| Formula | Symmetry | System | Functional | Remark | Result |
|---|---|---|---|---|---|
| Al–N bond breaking in AlF2(H2O)-NHAl(OH)2(H2O) (AlN model cluster) by H2O2(aq) with its O–O bond retained | - | microsolvated by 3 extra waters, 1 mol/L etchant, metal binds the entering ligand first | B3LYP-D4/C-PCM | this method missed its lab check; the metal has fewer neighbors than in many solids, so may react far more easily than its film; the metal may hold too few waters; ωB97M-V's barriers on metals are below measured ones; forms with a further bridge, which can be much lower, were left out | G(top) − G(bottom) at 25 °C for the two points that set the ωB97M-V barrier 56.4 kJ mol⁻¹ |
| α-quartz silicon dioxide | - | Ga–Zr complex (Ga_Si–Zr_Si), net spin moment: 2 μB for charge +1, 1 μB for charge 0, metastable defect configuration for charge +1 | DD-r²SCAN | the same atoms are lower as another defect | (1+/0) donor level above the valence band 1.82 eV; donor ionization energy (1+/0) 8.76 eV |
| amorphous InGaZnO4 with 6.9 OH per nm² | - | C atom (in C5H14NOSn; bonded to 3 H and N; one of 2 alike) of the adsorbed product of the step O-Sn(iPr)(NMe2)2* + H2O → O-Sn(iPr)(NMe2)(OH)* + HNMe2 (earlier: Sn(iPr)(NMe2)3 binds at O-H and loses NMe2 as HNMe2), coverage 0.86 per nm² | r²SCAN+rVV10 | one small patch, and a learned potential made the glass; the surface is metastable, as it has a lower form; the product may have lower forms | minimum bond distance r_min(C–H) 1.09 angstrom; longest C–H bond length 1.10 angstrom; d_C-N 1.48 angstrom; height above the topmost non-hydrogen atom of the adsorbate-free surface 1.3 angstrom |
| luzonite Ga3AlAs4 | P-43m | interstitial Au, an ordered alloy | HSE06 | - | Au–Ga nearest-neighbour bond length for charge +1 2.52 angstrom; Au–As nearest-neighbour bond length for charge -1 2.42 angstrom |
| 4H-silicon carbide | - | F–Ti complex (F_C–Ti_Si), charge-state-specific ground-state geometry | HSE06 | not checked against measurements | change in defect formation energy at -1.5% volumetric strain under hydrostatic deformation, charge state +3, Fermi level at the VBM 172 meV; change in defect formation energy at +1.5% volumetric strain under hydrostatic deformation, charge state +3, Fermi level at the VBM -173 meV; ΔE_form (-2% biaxial strain, (001) plane, q = +3, E_F at VBM) 699 meV; ΔE_form (+2% biaxial strain, (001) plane, q = +3, E_F at VBM) -242 meV; formation enthalpy change of the defect in charge state +3 with uniaxial loading along [100] to -1% strain, preferred orientation, Fermi energy at the valence-band edge 273 meV; formation enthalpy change of the defect in charge state +3 with uniaxial loading along [100] to +1% strain, preferred orientation, Fermi energy at the valence-band edge -3 meV |
| Ru(Me-amd)2(CO)2 adsorbed on Ru(0001) precovered with 4.4 C2H5 per nm² | - | 1.59 nm² cell, Me-amd: N,N'-dimethylacetamidinate | RPBE//rev-vdW-DF2 | the same calculation in rev-vdW-DF2 missed its lab check on clean surfaces; the layer rearranges into a higher form than its reference, and a lower one may exist; the search may have missed a lower arrangement of the layer; it binds differently on the clean surface | change in adsorbate binding energy from the clean surface (positive = weakened, negative = strengthened) 3.49 eV |
| Ge(100)-(2×1), with one H on each dimer atom | - | reaction Ge-H* + WF6 → Ge-F* + WHF5 (ligand's swap with surface hydrogen), 1.28 nm² cell | HSE06-D3(BJ)//r²SCAN+rVV10 with a ωB97M-V cluster correction | not checked against measurements | reactant adsorption energy (negative if bound) -0.39 eV; net reaction energy including product desorption, from separated reactants to separated products 1.16 eV; energy of reaction from isolated reactants to adsorbed products, before any product desorbs 0.22 eV; desorption energy E_des (gaseous product) 0.94 eV |
| reaction Sc(Me-amd)Cp2* → Sc(CH3NC(CH3)NCH2)Cp2* + H* on Al/Sc-terminated Al3Sc(111) precovered with 10.3 Sc per nm² | - | 2.03 nm² cell, Me-amd: N,N'-dimethylacetamidinate | rev-vdW-DF2 | this method missed its lab check on clean surfaces' barriers; the program warned about an electronic state; an adsorbate's ring lies on the surface, and has nearly left its metal; an adsorbed state may be short-lived; it may split as it lands; further bonds break past the saddle | energy barrier for the surface reaction from the adsorbed initial state 0.16 eV |
| freestanding ZrO2 membrane with (001) faces and 4 cation layers, derived from the tetragonal P42/nmc polymorph | - | indexed with a = 3.6 Å, b = 3.6 Å, c = 5.2 Å, coverage of 2 H2O per 26 Å² on each surface | r²SCAN+rVV10 | not checked against measurements; it may have no barrier to the lower form; sensitive to the arrangement of H; only metastable; the k-mesh can miss a band edge | electron affinity from the bulk CBM, averaged over both surfaces 0.79 eV |
| one N2 molecule on free-standing graphene with a divacancy | - | - | r²SCAN+rVV10 | r2SCAN+rVV10 missed its lab check on the few such cases measured; bonds of the sheet break open; the gas bonds to the opening on its way, and may stay there; the molecule splits and forms again on the way; the molecule can also react with the sheet | energy of the penetration transition state with respect to the free gas 2.73 eV; activation energy for permeation from the physisorbed state 2.87 eV |
| P at the coherent Cu(111)/bilayer h-BN interface | - | most favorable segregation site, 1 solute per 0.66 nm², supercell with 1:1 surface cells, rotation angle 0°, in-plane strains in BN of 0.7% and 0.7% | r²SCAN+rVV10 | an idealized interface, with no sites tried inside the BN | distance between the phosphorus solute and its closest copper neighbor 2.48 angstrom; distance between the phosphorus solute and its closest nitrogen neighbor 3.23 angstrom; Bader charge on the P solute atom -0.62 e; Hirshfeld magnetic moment of the P solute 0.00 μ_B; volume of the Voronoi polyhedron around the P solute 13.7 Å^3 |
| tetragonal hafnium orthosilicate | I41/amd | N–N complex (N_O–N_O), charge +1, spin 1/2, about C1 symmetry, nucleus: Hf with 6 O at 2.04 to 2.40 Å and 2 N at 2.14 to 2.25 Å, 2.14 Å from the atom with the most spin | PBEsol on HSE06 geometries | a lower, rearranged state exists; the isotropic part lacks core polarization | Hf-177 isotropic HFCC -10.3 MHz; dipolar ¹⁷⁷Hf hyperfine coupling constant T (A∥ = a_iso + 2T) 2.78 MHz |
| hexagonal zirconium | P63/mmc | migration of the Cr interstitial | RPBE on r²SCAN geometries | not checked against measurements | highest saddle-point energy along the Cr diffusion path relative to bulk Cr 2.19 eV |
| reaction chd* → cyclo[CH2CHCHCHCHCH]* + H* on Mo(110) precovered with 1.7 PhEt per nm² | - | 1.75 nm² cell, PhEt: ethylbenzene, chd: 1,3-cyclohexadiene | RPBE//rev-vdW-DF2 | the layer rearranges into a higher form than its reference, and a lower one may exist; the search may have missed a lower arrangement of the layer; any barrier to entering the layer is left out | transition-state energy relative to the gas-phase reactant 0.12 eV |
| La2Si2O7 in non-crystalline form | - | one Ne atom, most stable site in a single supercell, center 2.6 Å from the nearest unperturbed host atom, shortest guest–host distance d(Ne–O) = 2.61 Å | r²SCAN on r²SCAN+rVV10 geometries | not checked against measurements; a learned potential made the glass; bonds of the glass change; counted from a lower form of the glass; a structure isn't fully relaxed | binding energy of the dissolved species in the host (free gas as zero, negative if bound) 0.14 eV |
| amorphous In-Ga-Zn oxide (In:Ga:Zn = 2:3:1) | - | In atom (bonded to 4 O; to 5 O without the defect; 2.81 Å from the defect) at an O vacancy holding one H (charge +1; as H on metal; the missing O was bonded to 2 In and 2 Ga; nearest metals Ga at 1.9 Å, Ga at 2.4 Å, In at 2.4 Å, In at 2.8 Å and In at 3.4 Å) | r²SCAN | not checked against measurements; a learned potential made the glass; without the cell's charged background, about 0.2 eV higher per unit of positive charge; with the core hole its sign may differ | initial-state In 1s core-level shift (CLS) from the mean In binding energy in the defect-free film 0.63 eV; initial-state In 1s core-level shift (CLS) from the same atom's binding energy in the pristine structure 0.52 eV |